Calculated properties

With HSE, we obtain for HfNi₂Si₂ (I4/mmm) (fixed TiNi₂Si₂ cell) (remark: without LO-TO splitting) a highest zone-center phonon of 541 cm-1. With GGA-PBEsol, we obtain for CsNaSe (P4₂/mmc) a formation energy of -0.89 eV/atom. Calculations on Ba₂SnPbO₆ (R3) with GGA-PBEsol yield an electron effective mass of 0.44 m_e. With r²SCAN+rVV10, we obtain for SrLaFe₂O₆ (Fm-3m) a formation energy of -2.59 eV/atom. With OFR2, we obtain for K₂NaIrH₆ (Fm-3m) ((110) biaxial strain, ε = -1.6%) an energy relative to the unstrained cell of 1.932 meV/atom and a mean in-plane stress, positive in tension of -1.315 GPa. With HSE, we obtain for In₅GaP₄Bi₂ (P3m1) (remark: doubtful: it includes the strain energy of another functional's geometry) a formation energy of -0.15 eV/atom. Calculations on Ru with rev-vdW-DF2 yield a lowest optical phonon at the zone centre (negative if imaginary) of 196.6 cm⁻¹. Calculations on RhCoPd2As2 (P-4m2) with GGA-PBEsol yield an elastic constant C33 of 333.5 GPa, an elastic constant C44 of 23.30 GPa, a Poisson's ratio (Hill average) of 0.392, a longitudinal speed of sound in a polycrystal of 4.887 km/s, a transverse speed of sound in a polycrystal of 2.062 km/s and an elastic Debye temperature of 285.9 K. Calculations on W₂Nb (Cmmm) with WC yield a calculated band gap of 0.00 eV. Calculations on TiWPtAl₃ (Amm2) with PET-OMat-S (machine-learned potential) (remark: without LO-TO splitting) yield a highest zone-center phonon of 364 cm-1. With PET-OMat-S (machine-learned potential), we obtain for Zr₆GaSb (Pm-3) a volume of 21.6 Å³/atom. With HSE, we obtain for Mg₃ZnSeTe₃ (Cm) ((100) biaxial strain, ε = +0.75%) a volume of 31.0 Å³/atom.